DFT results

CsAuS (Cmcm) / r²SCAN+rVV10 / Au–S nearest-neighbor distance: 2.32 Å / Cs–S nearest-neighbor distance: 3.51 Å
Sr<sub>5</sub>Bi<sub>3</sub>Br (#193) / r²SCAN+rVV10 / average partial charge on strontium by Bader partitioning: 1.37 e / average partial charge on bismuth by Bader partitioning: -1.98 e / average partial charge on bromine by Bader partitioning: -0.91 e